| Crystal | Space group | System | Functional | Mean outward relaxation of the nearest neighbours around the defect [angstrom] | max. displacement of host atoms [angstrom] |
|---|---|---|---|---|---|
| Cu<sub>3</sub>Zn | C2/m, No. 12 | neutral vacancy on the Zn sublattice (V<sub>Zn</sub>), 32-atom supercell | DFT-r2SCAN | -0.040 | 0.053 |
| AlZrTaO<sub>6</sub> | P4<sub>2</sub>nm, No. 102 | neutral vacancy on the Ta sublattice (V<sub>Ta</sub>), 36-atom supercell | DFT-r2SCAN | 0.197 | 0.794 |
| CoPt<sub>2</sub>Al<sub>4</sub> | R-3m, No. 166 | neutral vacancy on the Pt sublattice (V<sub>Pt</sub>), 28-atom supercell | DFT-r2SCAN | -0.036 | 0.217 |
| Ca<sub>2</sub>S | R-3m, No. 166 | neutral vacancy on the Ca sublattice (V<sub>Ca</sub>) (3-fold site), 24-atom supercell | DFT-r2SCAN | 0.049 | 0.117 |
| Si2CGe | Cmm2 | neutral Ge vacancy (site 2 of 2), 32-atom cell | DFT-r2SCAN | -0.489 | 1.624 |
| LaRh<sub>2</sub>Cu<sub>4</sub> | I4/mmm, No. 139 | neutral La antisite on the Rh site (La<sub>Rh</sub>), 28-atom supercell | DFT-r2SCAN | 0.142 | 0.205 |
| Ga<sub>4</sub>BP<sub>5</sub> | R3m, No. 160 | neutral Ga antisite on the P site (Ga<sub>P</sub>) (site 3 of 5), 40-atom supercell | DFT-r2SCAN | 0.085 | 0.123 |
| Pt<sub>3</sub>Pd<sub>5</sub> | R-3m, No. 166 | neutral vacancy on the Pd sublattice (V<sub>Pd</sub>) (site 1 of 3), 32-atom supercell | DFT-r2SCAN | -0.064 | 0.065 |